DFT results

Crystal	Symmetry	System	Theory	Remark	Result
rhombohedral PtAgCu$_{2}$	R-3m, rhombohedral	+1.6% strain along the [0001] axis, no transverse cell relaxation	DFT (PBE)	doubtful	strain energy per atom 2.413 meV/atom
monoclinic Cd$_{2}$WMoO$_{8}$	P2, monoclinic	+1.2% strain applied along the [001] axis	DFT (PBEsol)	-	strain energy per atom 0.676 meV/atom; uniaxial normal stress (compression negative) 1.767 GPa
MgS	P63mc	-2% biaxial strain in the (0001) plane	PET-OMat-S (machine-learned potential)	-	strain energy per atom 5.862 meV/atom; ⟨σ$_{∥}$⟩ (tension positive) -2.055 GPa
monoclinic PdNiGeSi	Pm, monoclinic	biaxially strained by +4.5% in the (001) plane	PET-OMat-S (machine-learned potential)	-	strain energy per atom 29.00 meV/atom; ⟨σ$_{∥}$⟩ (tension positive) 6.636 GPa
In2PAs	P-4m2	+3% shear strain between [110] and [001]	GFN1-xTB (tight binding)	-	strain energy per atom 1.779 meV/atom; stress in shear 0.711 GPa
cubic LiPdGa$_{2}$	Fm-3m, cubic	ε$_{biax}$ = +2.4% in the (001) plane, all other strains zero	PET-MAD-S 1.6 (machine-learned potential)	-	strain energy per atom 8.356 meV/atom; ⟨σ$_{∥}$⟩ (tension positive) 3.766 GPa
α-Si$_{3}$N$_{4}$	P31c, trigonal	sheared by +3% between the [11-20] and [0001] axes	SevenNet-0 (machine-learned potential)	-	strain energy per atom 3.448 meV/atom; stress in shear 3.442 GPa
orthorhombic Hf$_{3}$NbO$_{8}$	Amm2, orthorhombic	biaxially strained by +2.25% in the (001) plane	DFT (PBE)	-	strain energy per atom 18.86 meV/atom; ⟨σ$_{∥}$⟩ (tension positive) 11.61 GPa
monoclinic Ge$_{3}$Sb$_{2}$S$_{3}$Te$_{3}$	Cm, monoclinic	biaxially strained by +0.75% in the (100) plane	DFT (r2SCAN)	-	strain energy per atom 0.529 meV/atom; ⟨σ$_{∥}$⟩ (tension positive) 0.457 GPa
trigonal Ni$_{2}$In$_{3}$	P-3m1, trigonal	biaxially strained by +2% in the (0001) plane	DFT (PBEsol)	doubtful	strain energy per atom 8.846 meV/atom
hexagonal Nb$_{5}$N$_{6}$	P6$_{3}$/mcm, hexagonal	ε$_{biax}$ = -1.5% in the (10-10) plane, all other strains zero	PET-MAD-S 1.6 (machine-learned potential)	-	strain energy per atom 9.632 meV/atom; ⟨σ$_{∥}$⟩ (tension positive) -9.623 GPa
rhombohedral ordered Ga$_{0.5}$Al$_{0.5}$P	R3m, rhombohedral	ε$_{biax}$ = -4.5% in the (0001) plane, all other strains zero	DFT (PBEsol)	-	strain energy per atom 54.01 meV/atom; ⟨σ$_{∥}$⟩ (tension positive) -10.12 GPa
rhombohedral GeTi$_{3}$O$_{8}$	R3m, rhombohedral	biaxially strained by +2.4% in the (0001) plane	GFN1-xTB (tight binding)	-	strain energy per atom 8.463 meV/atom; ⟨σ$_{∥}$⟩ (tension positive) 2.685 GPa
orthorhombic ordered W$_{0.5}$Mo$_{0.5}$	Cmmm, orthorhombic	biaxially strained by +2% in the (100) plane	EAM (force field)	-	strain energy per atom 20.79 meV/atom; ⟨σ$_{∥}$⟩ (tension positive) 10.25 GPa
cubic BAs	F-43m	+1.12% shear strain between [110] and [001]	CHGNet 0.3.0 (machine-learned potential)	-	strain energy per atom 0.167 meV/atom; stress in shear 0.400 GPa
orthorhombic HfVO$_{4}$	Cmmm, orthorhombic	-0.5% strain applied along the [001] axis	PET-OMat-S (machine-learned potential)	-	strain energy per atom 0.288 meV/atom; uniaxial normal stress (compression negative) -1.568 GPa
NbTiSi4	C2/m	+0.75% biaxial strain in the (001) plane	PET-OMat-S (machine-learned potential)	-	strain energy per atom 1.181 meV/atom; ⟨σ$_{∥}$⟩ (tension positive) 1.694 GPa
trigonal SiC	P3m1, trigonal	sheared by +3.38% between the [0001] and [1-100] axes	GFN1-xTB (tight binding)	-	strain energy per atom 4.672 meV/atom; stress in shear 3.924 GPa
orthorhombic CdSeO$_{4}$	Cmcm, orthorhombic	+0.75% strain applied along the [100] axis	DFT (r2SCAN)	-	strain energy per atom 0.246 meV/atom; uniaxial normal stress (compression negative) 0.731 GPa
AlB2N3	Cmc21	+1.6% biaxial strain in the (010) plane, other dimensions held	MACE-MPA-0 (machine-learned potential)	-	strain energy per atom 7.458 meV/atom; ⟨σ$_{∥}$⟩ (tension positive) 9.848 GPa
3R-MoS2	R3m	+1.5% biaxial strain in the (0001) plane	MACE-MPA-0+D3(BJ) (machine-learned potential)	-	strain energy per atom 8.978 meV/atom; ⟨σ$_{∥}$⟩ (tension positive) 5.275 GPa
CoNi2Al3	P4/mmm	-1% biaxial strain in the (001) plane	CHGNet 0.3.0 (machine-learned potential)	-	strain energy per atom 1.033 meV/atom; ⟨σ$_{∥}$⟩ (tension positive) -1.275 GPa
trigonal NbWMo	P3m1, trigonal	biaxially strained by -3% in the (0001) plane	PET-OMat-S (machine-learned potential)	-	strain energy per atom 29.24 meV/atom; ⟨σ$_{∥}$⟩ (tension positive) -9.794 GPa
GaS	-	two-dimensional (2D) nanosheet, +1% in-plane uniaxial strain perpendicular to the shortest lattice vector, other dimensions fixed	PET-MAD-S 1.6 (machine-learned potential)	-	strain energy per atom 0.938 meV/atom; uniaxial membrane stress (negative in compression) 0.863 N/m
Ni3GeSi2	Pm	-1% uniaxial strain along [001]	DFT (r2SCAN)	doubtful: the k-mesh, or the interpolation on it, may be too coarse	strain energy per atom 0.584 meV/atom; uniaxial normal stress (compression negative) -1.106 GPa
trigonal ordered HgSe$_{0.5}$Te$_{0.5}$	P3m1, trigonal	+1.2% strain applied along the [11-20] axis	Stillinger-Weber (force field)	-	strain energy per atom 0.622 meV/atom; uniaxial normal stress (compression negative) 0.566 GPa
orthorhombic Cd$_{2}$ZnS$_{2}$Se	Imm2, orthorhombic	+2% strain applied along the [100] axis	Stillinger-Weber (force field)	-	strain energy per atom 3.001 meV/atom; uniaxial normal stress (compression negative) 1.988 GPa
ordered InSe$_{0.5}$S$_{0.5}$	-	two-dimensional (2D) nanosheet, +4% in-plane uniaxial strain perpendicular to the shortest lattice vector, other dimensions fixed	MACE-MPA-0 (machine-learned potential)	-	strain energy per atom 9.604 meV/atom; uniaxial membrane stress (negative in compression) 2.118 N/m
chalcopyrite AgAlSe$_{2}$	I-42d, tetragonal	biaxially strained by -1.5% in the (100) plane	DFT (PBE)	-	strain energy per atom 2.009 meV/atom; ⟨σ$_{∥}$⟩ (tension positive) -0.853 GPa
trigonal In$_{3}$Ga$_{5}$N$_{4}$As$_{4}$	P3m1, trigonal	-1.5% strain applied along the [1-100] axis	DFT (PBE)	-	strain energy per atom 1.200 meV/atom; uniaxial normal stress (compression negative) -1.248 GPa
ilmenite-type ZnSnO$_{3}$	R-3, rhombohedral	ε$_{biax}$ = +1.5% in the (0001) plane, all other strains zero	DFT (PBE)	-	strain energy per atom 6.179 meV/atom; ⟨σ$_{∥}$⟩ (tension positive) 5.283 GPa
monoclinic ordered MgS$_{0.75}$Te$_{0.25}$	Pm, monoclinic	+2.25% strain applied along the [010] axis	DFT (PBEsol)	-	strain energy per atom 1.635 meV/atom; uniaxial normal stress (compression negative) 0.929 GPa